Computed values

We ran DFT-r2SCAN on the barium silver osmium oxide Ba2AgOsO6 in I4/m and found that its mean electron effective mass is 3.60 electron masses.

We ran r2SCAN+rVV10 on C13H13ClN2O in P-1 and found that its mean electron effective mass is 5.10 electron masses.

When the copper tin sulfide Cu2SnS2 in Pm is calculated with DFT-r2SCAN, the mean electron effective mass is 0.40 electron masses.

When C8H8Cl2N4Pd in P-1 is calculated with r2SCAN+rVV10, the mean electron effective mass is 2.90 electron masses.

When PtAt2Br2 in Cmmm is calculated with r2SCAN+rVV10, the mean electron effective mass is 0.30 electron masses.

When the rubidium niobium oxide RbNb3O8 in Pmmn is calculated with DFT-r2SCAN, the mean electron effective mass is 1.10 electron masses.

When SrEuSi2N4 in I-4 is calculated with DFT-r2SCAN, the mean electron effective mass is 1.70 electron masses.

When Li5MnN4 in Pmmn is calculated with DFT-r2SCAN, the mean electron effective mass is 1.80 electron masses.